Simulation summary

compound, symmetry, functional, remark, result
La2MnCuAs2O2, P-4m2, DFT-r2SCAN, -, real part of the dielectric constant at a wavelength of 633 nm 11; dielectric loss factor ε″ at 633 nm wavelength 1.8
MnRuP, P-62m, DFT-r2SCAN, -, 3d orbital population per Mn atom (occupied states) 5.5; centre of gravity of the occupied Mn 3d states with respect to the Fermi energy -3.26 eV; 4d orbital population per Ru atom (occupied states) 7.4; centre of gravity of the occupied Ru 4d states with respect to the Fermi energy -3.03 eV; 3p orbital population per P atom (occupied states) 3.7; centre of gravity of the occupied P 3p states with respect to the Fermi energy -5.43 eV
KMo5O13, P21, r²SCAN+U shifted to the HSE06 gap, -, n(589 nm) at 16° from c 2.39; RI at 589 nm (vibration direction 33° from a) 2.64; refractive index at 589 nm for light polarized along b 2.67
C9H15NO8, P21, r²SCAN+rVV10, -, computed E_gap 3.41 eV
LiCuPtO4, Imma, DFT-r2SCAN, -, SOC-corrected cohesive energy 4.19 eV per atom
Ta3Mn2Fe, P4/mmm, DFT-r2SCAN, -, 5d orbital population per Ta atom (occupied states) 4.0; centre of gravity of the occupied Ta 5d states with respect to the Fermi energy -2.94 eV; 3d orbital population per Mn atom (occupied states) 6.0; centre of gravity of the occupied Mn 3d states with respect to the Fermi energy -2.03 eV; 3d orbital population per Fe atom (occupied states) 6.9; centre of gravity of the occupied Fe 3d states with respect to the Fermi energy -2.25 eV
TiVMn2As4, P2/m, DFT-r2SCAN, "metallic, and in good metals electrons carry most of the heat", ratio of bulk to shear moduli (K/G) 1.49; v_l 5.17 km s⁻¹; shear-wave speed c_s 3.08 km s⁻¹; mean sound velocity v_m 3.41 km s⁻¹; T_D 392 K; minimum lattice thermal conductivity κ_min 0.94 W/m-K
Ba2Hf3Se8, C2/m, r²SCAN+rVV10, -, band-gap shift per unit pressure -48.7 meV/GPa; computed change in band gap per unit volumetric strain 2.20 eV; computed V(∂E_g^dir/∂V) 2.03 eV; bulk modulus 45.1 GPa
Y8SiAs3Te4, R-3m, r²SCAN+rVV10, -, reflectivity (450 nm) 32 %; reflectivity (550 nm) 29 %; reflectivity (633 nm) 30 %; reflectivity (650 nm) 30 %
TaRhCu, Ama2, DFT-r2SCAN, -, volumetric mass density 13.2 g/cm^3
PtAlTaO6, P42nm, DFT-r2SCAN, -, hull distance 28 meV atom⁻¹; cohesive energy per atom 6.13 eV per atom; volumetric mass density 8.77 g/cm^3; spin-orbit-corrected formation energy per atom -2.330 eV per atom
V4Rh3Ir, Pmc21, DFT-r2SCAN, -, average Bader volume per V atom 9.3 Å³; average Bader volume per Rh atom 17.0 Å³; average Bader volume per Ir atom 19.3 Å³